Crystal; Case; Method; Remark; Result
freestanding HfO₂ membrane with (100) faces and 6 cation layers, derived from the monoclinic P21/c polymorph; H₂O coverage of 1 per 27 Å² on each side; r²SCAN on r²SCAN+rVV10 geometries; not checked against measurements; total energy referenced to the bulk monoclinic (P21/c) crystal and isolated H₂O molecules at T = 0 K 230.4 meV per cation
amorphous TiO2 with 4.1 OH per nm²; "reaction O-H* + Ru(tmm)(CO)3 → O-Ru(CO)3(tmm·H)* (Ru(tmm)(CO)3 = tricarbonyl(trimethylenemethane)ruthenium) at a full inhibitor layer of 3-hexyne (bound by hexyne + H* → C6H11*; 2.7 per nm²), 1.46 nm² cell"; HSE06-D3(BJ)//r²SCAN+rVV10; "not checked against measurements; one patch of a glass that a learned potential made"; "saddle-point energy relative to the isolated reactants 1.73 eV; activation energy Ea referenced to the adsorbed state 2.24 eV; ΔETS = ETS(with inhibitor) − ETS(without inhibitor), best site on each surface 1.51 eV; adsorbed-product state energy with respect to the isolated reactants 0.66 eV"